Calculated properties

Q: What does DFT-r2SCAN give for Cs4AcPa3O12 (space group Im-3m)?
A: The net spin moment μ_S from a spin-orbit calculation is 0.15 μB per formula unit.

Q: What does r2SCAN+rVV10 give for CsKPtBi2 (space group Pmma, #51)?
A: The atomic volume is 36.9 A^3/atom.

Q: What does DFT-r2SCAN give for EuAu2 (space group Imma, #74)?
A: The magnetization is 1.16 T and the Fermi-level spin polarization is 37 %.

Task: estimate the DFT-r2SCAN result for Ca3La3Ni4 (space group Amm2, #38).
Answer: modulus of rigidity 11.4 GPa, modulus of elasticity 31.2 GPa, Poisson's ratio σ 0.37, mass per unit volume 5.14 g/cm³, K 39.7 GPa and universal elastic anisotropy (A_U) 1.9

Task: estimate the DFT-r2SCAN result for CuAuIn (space group Imma, #74).
Answer: number of 3d electrons per copper atom in filled states 9.8, mean energy of the filled copper 3d states measured from the Fermi level -2.70 eV, number of 5d electrons per gold atom in filled states 9.7, mean energy of the filled gold 5d states measured from the Fermi level -5.06 eV, number of 5s electrons per indium atom in filled states 1.3 and mean energy of the filled indium 5s states measured from the Fermi level -5.39 eV

Task: estimate the r2SCAN+U result for MnV2TeO7 (space group P-1, #2).
Answer: electron effective mass along a 5.6 m0 and electron effective mass in a direction tilted 6 degrees from the perpendicular to the ab plane 29 m0

Task: estimate the DFT-r2SCAN result for KYF4 (potassium yttrium tetrafluoride) (space group P3_1, #144).
Answer: modulus of rigidity 26.3 GPa, modulus of elasticity 68.0 GPa, Poisson's ratio σ 0.29, mass per unit volume 3.50 g/cm³, K 54.9 GPa and universal elastic anisotropy (A_U) 0.22
In the lab, KYF4 (trigonal, P31) shows a density of 3.49 g/cm³ (300 K).

Q: What does r2SCAN+U give for cubic perovskite AgNiF3?
A: The Néel temperature T_N is 216 K, the T_MF is 303 K, the Curie–Weiss θ is -325 K, the energy width of the spin-wave spectrum is 78 meV and the spin-wave velocity v_sw (maximum) is 27 km s⁻¹.

Q: What does r2SCAN with spin–orbit coupling give for K2BiNpO6 (space group Fm-3m, #225)?
A: The bandgap (r2SCAN, SOC included) is 0.59 eV.

Q: What does r2SCAN with spin–orbit coupling give for KICl4 (space group I4/mcm)?
A: The VB spin splitting is 0.00 meV, the valence-band spin-splitting coefficient α is 0.00 eV Å, the spin-splitting energy ΔE (CB) is 0.00 meV and the SOC-induced spin-splitting parameter α (conduction band) is 0.00 eV Å.

Q: What does DFT-r2SCAN give for Ba5Sr3 (space group Pmm2, #25)?
A: The 5d-projected local density of states at the Fermi level per eV per barium atom is 0.36 and the 4d-projected local density of states at the Fermi level per eV per strontium atom is 0.31.

Q: What does DFT-r2SCAN give for CeAm2O6 (space group P-3m1)?
A: The DOS at E_F is 0.58 per eV per atom.